DFT results

Compound  Space group  Case  Functional  Remark  Result
CrVO4-type InPO4  Cmcm, no. 63  substitutional thallium impurity at the indium site (Tl(In)), 1 in 6  DFT (r2SCAN)  -  energy of substitution 2.94 eV
anti-ThCr2Si2-type La2BiO2  -  -  hybrid DFT (HSE06)  -  electronic DOS in a window of about ±0.4 eV centered on the Fermi energy 0.146 states/eV per atom
MnCoPtAl  F-43m, no. 216  neutral missing aluminum atom (v(Al)), 32-atom cell, from the pure elements  N12  doubtful: it includes the strain energy of another functional's geometry  formation enthalpy 3.63 eV
antifluorite Li2S  Fm-3m, no. 225  (110) surface, 16.0 Å film  MACE-MPA-0 (machine-learned potential)  -  surface energy per unit area 0.49 J/m^2
Ta2Pd4Ag3  C2/m, no. 12  -  vdW-DF  doubtful: it includes the strain energy of another functional's geometry  formation energy -0.02 eV per atom
Ti3TaGe2Si6  C222, no. 21  neutral missing silicon atom (v(Si)) (14-fold site), 24-atom cell, from the pure elements  MACE-MPA-0 (machine-learned potential)  -  formation enthalpy 1.81 eV
KMnCl3  P4/mbm, no. 127  (100) surface, 10.3 Å film  hybrid DFT (HSE06)  not the ground state  computed bandgap 4.13 eV
wurtzite-derived Mg2SbN3  -  (110) surface, 5.1 Å film  HISS+SOC  -  computed minimum vertical band gap 2.478 eV
ScPdGa  P-6m2, no. 187  -  DFT (r2SCAN)  -  atomic volume 17.4 Å³/atom
Al4P3As  Amm2, no. 38  neutral missing phosphorus atom (v(P)) (site 2 of 4), 32-atom cell  hybrid DFT (HSE06)  -  computed energy of the lowest unoccupied state relative to the highest occupied state 0.000 eV
NiZnAs  P4/nmm, no. 129  (001) surface, 11.0 Å film  hybrid DFT (HSE06)  -  electronic DOS in a window of about ±0.2 eV centered on the Fermi energy 0.422 states/eV per atom
InAl4PAs4  Cm, no. 8  (010) surface, 8.1 Å film  LAK  -  E_vac − E_VBM 5.70 eV
Y3PSe2  P-3m1, no. 164  -  rev-vdW-DF2  -  electronic DOS in a window of about ±0.2 eV centered on the Fermi energy 0.407 states/eV per atom
Ti6Bi2P  P-62m, no. 189  (10-10) surface, 12.5 Å film  r2SCAN+D3(BJ)  -  electronic DOS in a window of about ±0.2 eV centered on the Fermi energy 0.801 states/eV per atom
half-Heusler YbPtSb  -  neutral ytterbium-on-platinum antisite (Yb(Pt)), 24-atom cell  DFT (r2SCAN)  -  average outward movement of the atoms coordinating the defect site 0.110 angstrom; largest displacement magnitude among host-lattice atoms 0.118 angstrom
Sc4Pt2CuZn  R-3m, no. 166  (11-20) surface, 6.9 Å film  DFT (r2SCAN)  -  electronic DOS in a window of about ±0.2 eV centered on the Fermi energy 0.761 states/eV per atom
Ti2W5C3N4  P3m1, no. 156  -  SevenNet-0 (machine-learned potential)  -  bulk elastic modulus 379 GPa
PdCuSn2  P-3m1, no. 164  (11-20) surface, 4.1 Å film  hybrid DFT (HSE06)  -  computed bandgap 0.00 eV
Cs2TeO2F4  C2/m, no. 12  (010) surface, 9.4 Å film  hybrid DFT (HSE06)  -  avg. NN distance rNN 2.133 angstrom; vertical distance between the film's topmost and bottommost nuclei 8.954 angstrom; closest atom–atom distance 1.798 angstrom
Ru3CoAgAl5  Cm, no. 8  -  DFT (r2SCAN)  -  a 14.52 angstrom; b-axis length 3.100 angstrom; lattice constant c 6.333 angstrom
Al2WO6  P-31m, no. 162  (11-20) surface, 4.8 Å film  hybrid DFT (HSE06)  -  computed bandgap 4.73 eV
In4GaP3As2  Imm2, no. 44  -  DFT (PBEsol)  -  atomic volume 25.3 Å³/atom
Ga4N3As  Pm, no. 6  neutral missing arsenic atom (v(As)) (site 1 of 2), 32-atom cell, from the pure elements  r2SCAN+rVV10+SOC  doubtful: it includes the strain energy of another functional's geometry  formation enthalpy 0.23 eV
hexagonal GeSb4Te7  P-3m1  Ni substituting for Ge, 1 in 4  DFT (LDA)  -  total magnetic moment per cell 1.999 μ_B; maximum local spin moment 0.971 μ_B